First-principles data

NbMoAl$_{10}$ (P312, #149), neutral vacancy on the aluminum sublattice (VAl) (site 3 of 5), relative to the pure elements, supercell of 36 atoms by rev-vdW-DF2 (remark: doubtful: it includes the strain energy of another functional's geometry) -> E$_{form}$ 1.80 eV
Cs2LiSbCl6 (P4/mmm), neutral H interstitial, 30-atom cell, from the pure elements by AM05 -> E$_{form}$ 0.53 eV
Ga$_{5}$AlP$_{6}$ (P1, #1), neutral interstitial copper ($\mathrm{Cu_{i}}$), relative to the pure elements, supercell of 24 atoms by revPBE (remark: doubtful: it includes the strain energy of another functional's geometry) -> E$_{form}$ 2.09 eV
Sn$_{2}$GeSSe$_{5}$ (P1, #1), neutral interstitial selenium ($\mathrm{Se_{i}}$), relative to the pure elements, supercell of 36 atoms by PET-OMAD-S+D3(BJ) (machine-learned potential) -> E$_{form}$ 0.72 eV
α-NaAlO$_{2}$ (R$\bar{3}$m, #166), neutral sodium-on-aluminum antisite defect (NaAl), +1.2% biaxial strain in the (0001) plane of the ordered structure, 28-atom supercell, referenced to the pure elements by RPBE (remark: doubtful: it includes the strain energy of another functional's geometry) -> E$_{form}$ 8.13 eV
As$_{2}$Se$_{3}$ (C2/m, #12), neutral vacancy on the selenium sublattice (VSe) (site 1 of 3), 30-atom simulation cell, As-rich chemical potentials by PBE+D3(BJ) -> E$_{form}$ 1.48 eV
Mg3P2 (P-3m1), neutral O interstitial, 30-atom cell, Mg-rich by MS2 (remark: doubtful: it includes the strain energy of another functional's geometry) -> E$_{form}$ -2.68 eV
ordered Ga$_{0.4}$Al$_{0.6}$P (Cm, #8), neutral vacancy on the phosphorus sublattice (VP) (site 1 of 5), relative to the pure elements, supercell of 30 atoms by r2SCAN -> E$_{form}$ 4.33 eV